Simulation summary

- ScAl2N3 [P3m1, trigonal], under uniaxial strain of +3% in the [0001] direction, other dimensions fixed: PBE+D2 electron effective mass 1.32 m₀
- KYO2 [R-3m, rhombohedral]: LDA electron effective mass 0.65 m₀
- B2AsSb [R3m, rhombohedral], at 2 GPa: LDA electron effective mass 0.30 m₀
- Li3Sb [Fm-3m, cubic], +3.6% shear deformation between [001] and [110]: LDA (VWN) (remark: doubtful: differences from other cells or methods may come from unequal k-meshes, smearings or other settings) electron effective mass 0.37 m₀
- CdAs2 [I4122, tetragonal]: PBEsol (remark: doubtful: the gap is so narrow that the bands may be inverted) electron effective mass 0.20 m₀; vs experiment: electron mass = 0.2 m_e
- 3C-SiC [F-43m]: SCAN electron effective mass 0.29 m₀; vs experiment: electron mass = 0.31 m_e (zincblende)
- GaBAs2 [R3m, rhombohedral]: PBEsol (remark: doubtful: the gap is so narrow that the bands may be inverted) electron effective mass 0.33 m₀
- B1 CaS, uniaxial strain ε = +1.2% along [001]: WC (remark: doubtful) electron effective mass 0.40 m₀
- B1 MgSe: LDA electron effective mass 0.28 m₀
- rocksalt BaSe [Fm-3m, cubic]: PBEsol electron effective mass 0.39 m₀
- InBPSb [R3m]: vdW-DF-C09 electron effective mass 0.33 m₀
- In2AlP3 [I-4m2, tetragonal]: LDA electron effective mass 0.10 m₀
- fluorite CdF2, at the lattice parameters of CaF2: LDA (VWN) electron effective mass 0.36 m₀; vs experiment: unstrained CdF2 (Fm-3m): electron mass = 0.4 m_e
- rhombohedral perovskite KNbO3, at 6 GPa: WC electron effective mass 0.52 m₀
- ScAgSe2 [P-3m1, trigonal]: LDA electron effective mass 0.40 m₀
- antifluorite Li2Te: PBE electron effective mass 0.36 m₀
- Ga2AlN3 [Imm2, orthorhombic]: RPBE+D3 electron effective mass 0.22 m₀
- ordered Mg0.5Zn0.5Se [R3m, rhombohedral]: GLLB-SC electron effective mass 0.16 m₀
- Ga3BP4 [P-43m, cubic]: PBE+D3(BJ) electron effective mass 0.29 m₀
- rocksalt KCl [Fm-3m, cubic], at 2 GPa: LDA electron effective mass 0.41 m₀; vs experiment: KCl (Fm-3m) at ambient pressure: electron mass = 0.92 m_e (polaron, cyclotron resonance)
- KYTe2 [R-3m]: LAK electron effective mass 0.53 m₀
- rocksalt MgS: optB88-vdW electron effective mass 0.34 m₀
- cubic SrF2 [Fm-3m, cubic], at 20 GPa: SCAN electron effective mass 0.52 m₀
- zincblende BAs: WC electron effective mass 0.30 m₀